DFT results

Compound	Symmetry	Theory	Magnetic moment [Bohr magnetons per atom]
rhombohedral zirconium vanadium oxide ZrVO₃	No. 161	r2SCAN+U	0.00